rev-vdW-DF2 run on CH₃CH₂O adsorbed on the MeCp-precovered Ir(111) surface (1.9 MeCp/nm²), 1.61 nm² surface supercell (remark: this method missed its lab check on clean surfaces; the clean surface's cell may differ in width) finished: ΔE_ads relative to the clean surface (positive = weaker adsorption) = 0.11 eV
RPBE//rev-vdW-DF2 run on Ru(CH2CHCH2)2(cod) adsorbed on Ru(0001) precovered with 7.5 NH per nm², 1.59 nm² cell, cod: 1,5-cyclooctadiene (remark: the same calculation in rev-vdW-DF2 missed its lab check on clean surfaces; it may split as it lands; the layer has a lower arrangement that the search missed; it binds differently on the clean surface) finished: ΔE_ads relative to the clean surface (positive = weaker adsorption) = 0.00 eV